First-principles data

Crystal & Symmetry & System & Functional & Remark & Surface energy per unit area [J/m2] & measured \\
\hline
TiRuO4 & Cmmm & (100) surface, 12.9 Å film & PBE & doubtful: it includes the strain energy of another functional's geometry & 0.93 & - \\
MgSiO$_3$ perovskite (100) & - & 4.9 Å slab & rigid-ion Morse (force field) & - & 1.69 & - \\
wurtzite GaP (11$\bar{2}$0) & P6$_3$mc & 7.7 Å slab & PBEsol & - & 0.78 & GaP (F-43m): surface energy 2 J/m² (single crystal, (111) face, indentation bend fracture) \\
ZrCuSiAs (100) & P4/nmm & 7.3 Å slab & LDA & doubtful: it includes the strain energy of another functional's geometry & 1.89 & - \\
BaSn (100) & Cmcm & 10.7 Å slab & PBE & - & 0.67 & - \\
B2 RhAl (110) & - & 4.2 Å slab & LDA & doubtful: it includes the strain energy of another functional's geometry & 2.50 & - \\
NaYBi (100) & I4/mmm & 4.8 Å slab & PBEsol & - & 0.57 & - \\
scheelite-type LuVO4 & I41/a & (001) surface, 11.0 Å film & SCAN & doubtful: it includes the strain energy of another functional's geometry & 0.89 & - \\
ordered W$_{0.5}$Mo$_{0.5}$N (100) & Imm2 & 5.7 Å slab & PET-OMAD-S (machine-learned potential) & - & 1.91 & - \\
Mg3Zn2O5 & C2/m & (100) surface, 13.1 Å film & rigid-ion Morse (force field) & - & 2.77 & - \\
IrSbS (110) & Pmn2$_1$ & 12.1 Å slab & LAK & doubtful: it includes the strain energy of another functional's geometry & 0.90 & - \\
CrB-type CaSi (001) & - & 3.9 Å slab & PBEsol & doubtful: it includes the strain energy of another functional's geometry & 0.97 & - \\